formula	space group	functional	net spin moment [μB per atom]
Co14Al	P42/mnm	r²SCAN	1.7
monoclinic MnNa2S6Zr2	C2/m	r²SCAN	0.0
orthorhombic AuS4V2	Imm2	r²SCAN	0.0
orthorhombic F7MnRbZr	Cmcm	r²SCAN+U	0.0
RuTa3S8	Imm2	r²SCAN+rVV10	0.0
CaCu3Cr4O12	Im-3	r²SCAN+U	0.0
monoclinic MnO6PbSr2	P21/c	r²SCAN+U	0.3
tetragonal Br2Cl4Cs2U	I4/mmm	r²SCAN+U	0.2
trigonal Br6CdPuTl	P-31c	r²SCAN+U	0.6
orthorhombic Br2F2Fe	Cmmm	r²SCAN+U+rVV10	0.0
(O2)PdF5	P1	r²SCAN+rVV10	0.1
monoclinic BaCl6Ir	C2/c	r²SCAN+rVV10	0.0
tetragonal AgSnTi2	P4/mmm	r²SCAN	0.0
rhombohedral K2O12ScTe3	R-3m	r²SCAN	0.1
cubic Co5Hf	F-43m	r²SCAN	1.3
rhombohedral CuFeZn2	R-3m	r²SCAN	0.0
monoclinic CoSn3Y3	C2/m	r²SCAN	0.0
tetragonal CrMg6O8V	P4/mmm	r²SCAN+U	0.1
orthorhombic Cr3Mn	Immm	r²SCAN	0.0
orthorhombic CuLa2Ni3	Fmmm	r²SCAN	0.0
triclinic Li2MoO6U	P1	r²SCAN+U	0.0
Pu4PS3	I4/mmm	r²SCAN	0.0
cubic Co6Sc12Si	Im-3	r²SCAN	0.0
orthorhombic Cu2F6Zn	Pnnm	r²SCAN+U	0.0
Na3Cr3SnO8	R-3m	r²SCAN+U	0.0
monoclinic PuSe3Tl2	C2/m	r²SCAN+rVV10	0.0
trigonal Cl6KLiRh	P312	r²SCAN+rVV10	0.1
orthorhombic F8NpSrTl2	Pmmm	r²SCAN	0.2
tetragonal Co2NiW	P4/mmm	r²SCAN	0.0
La3MnS6	Cmc21	r²SCAN+rVV10	0.4
VFe14Si	Cmmm	r²SCAN	2.1
tetragonal Bi2FeHf2Pt	I-42d	r²SCAN	0.0